Calculated properties

dissociation step *cyclo[C(CH2CH3)(SiCl3)CHCHCHCH] → *EtC5H4 + *SiCl3 on Ni2Si(100) (δ phase, Ni-terminated, axes b < a < c)
functional: harmonic transition-state theory on r2SCAN+rVV10//rev-vdW-DF2
remark: the same calculation in rev-vdW-DF2 missed its lab check on barriers; only an estimate, as no saddle converged
log10 of the forward rate coefficient in s⁻¹ at 200 °C: -3.7
log10 of the forward rate coefficient in s⁻¹ at 300 °C: -0.5
log10 of the forward rate coefficient in s⁻¹ at 400 °C: 1.7
lg(k_rev/s⁻¹) at 300 °C, site-normalised, unit coverages: -13.3
base-10 logarithm of the reactive sticking coefficient at 300 °C: -0.4

SiHF adsorbed on Si-terminated NbSi2(10-12)
functional: optB88-vdW//rev-vdW-DF2
remark: the same calculation in rev-vdW-DF2 missed its lab check; the surface itself rearranges
ΔEf (vs. HF(g), SiH4(g), H2(g)): -1.94 eV